Calculations on A15 V₃Rh with optB86b-vdW (remark: doubtful) yield a near-Fermi-level density of states (DOS, window half-width ≈ 0.2 eV) of 0.841 states/eV per atom.

Calculations on CeAuOS (Cmme) with LDA+U+SOC yield a near-Fermi-level density of states (DOS, window half-width ≈ 0.2 eV) of 1.915 states/eV per atom, a maximum site-projected spin moment of 0.593 μ_B and a maximum absolute local orbital moment of 0.675 μ_B.

Calculations on TaPCl (Cm, No. 8) (under biaxial strain of -1% in the (001) plane) with rev-vdW-DF2 yield a near-Fermi-level density of states (DOS, window half-width ≈ 0.2 eV) of 0.390 states/eV per atom, an energy difference ΔE with respect to the unstrained lattice of 1.822 meV atom⁻¹ and a mean in-plane stress σ∥ (positive = tensile) of -1.326 GPa.

With PBEsol, we obtain for Hf₆HgBi₂ (P6̄2m, No. 189) a near-Fermi-level density of states (DOS, window half-width ≈ 0.2 eV) of 0.532 states/eV per atom, a G_Hill of 48.74 GPa, a Young's modulus (Voigt–Reuss–Hill average) of 128.7 GPa, an elastic tensor component C11 of 189.5 GPa, an elastic tensor component C12 of 99.60 GPa and an elastic tensor component C13 of 89.63 GPa.